First-principles data

## L12 Ni3Fe (Pm-3m), Ga substituting for Ni, 1 in 24
PET-OMat-S (machine-learned potential) results
substitutional energy: -0.37 eV

## Co-Pt-Cu compound CoPt2Cu2 (R3m), (11-20) facet, film 4.0 angstroms in thickness
r2SCAN meta-GGA results
specific surface energy: 2.01 J/m²

## Y-Ag-Al compound YAg5Al7 (C2), Ga_Al center (next to 6 Ag, 7 Al and 1 Y), site fraction 1/14
HSE06 hybrid DFT results
electronic DOS in a window of about ±0.4 eV centered on the Fermi energy: 0.220 states/eV per atom

## Pt3Sn4 (R-3m), Pb substituting for Sn (7-fold site), 25% Pb
BEEF-vdW results
electronic DOS in a window of about ±0.4 eV centered on the Fermi energy: 0.399 states/eV per atom

## barium gold germanide BaAuGe (P63/mmc), Au_Ge× center, relative to the pure elements, supercell of 24 atoms
GGA-PBEsol results
remark: doubtful
defect formation enthalpy ΔH_f: 0.09 eV

## titanium chromium manganese oxide Ti2CrMnO8 (Cm)
PET-OMat-S (machine-learned potential) results
shear modulus (VRH average): 59.81 GPa
polycrystalline Young's modulus (Hill): 159.9 GPa
largest normal-mode wavenumber at the simulation cell's Brillouin-zone center: 815.8 1/cm
mixing energy relative to Cr3MnO8 and Ti3MnO8 in the Cm structure: -6.274 meV atom⁻¹
Hill-averaged Poisson ratio: 0.337
longitudinal acoustic velocity (polycrystalline average): 7.933 km s⁻¹

## SiN2 (Pa-3), (110) surface, 6.3 Å film
HSE06 hybrid DFT results
IP: 6.35 eV

## MgPt5Pd2 (I4/mmm)
SevenNet-0 (machine-learned potential) results
softest optical mode frequency at q = 0 (negative if unstable): 59.81 1/cm